First-principles data

InPt9Sc2 (space group P4/mmm, no. 123) by r2SCAN → In 5p orbital occupancy per atom 2.1, E_F-referenced center of mass of the occupied In 5p partial DOS -4.69 eV